{"compound": "bare W(110)", "system": "reaction Hf(NMe2)4 → Hf(NMe2)3* + NMe2* (Hf(NMe2)4 = tetrakis(dimethylamido)hafnium) at a full inhibitor layer of ethanol (bound by EtOH → C2H5O* + ½ H2; 6.7 per nm²), 1.48 nm² cell", "method": "r2SCAN+rVV10", "remark": "the inhibitors move aside, over an unknown barrier", "Bader charge of the reacting W atom at the transition state [e]": 0.43, "Bader charge of the reacting Hf atom at the transition state [e]": 2.35, "Bader charge of the reacting N atom at the transition state [e]": -1.12}